Simulation summary

Q: What does BEEF-vdW give for the (100) surface of Mg2LaZn4 (space group I4/mmm) (6.9 Å film) (remark: doubtful: it includes the strain energy of another functional's geometry)?
A: The γ$_{surf}$ is 1.00 J m-2.

Task: estimate the HSE06 result for the (100) surface of Au3Ag7 (space group C2/m) (14.4 Å film) (remark: doubtful: it includes the strain energy of another functional's geometry).
Answer: γ$_{surf}$ 0.98 J m-2

Q: What does PBEsol give for the (110) surface of Ag2V2TiS6 (space group C2/m) (9.5 Å film) (remark: doubtful: the cell, or its vacuum, may be too small for this result)?
A: The γ$_{surf}$ is 0.48 J m-2.

Task: estimate the PBEsol result for the (110) surface of Heusler Co2MnGa (space group Fm-3m) (8.0 Å film).
Answer: γ$_{surf}$ 2.48 J m-2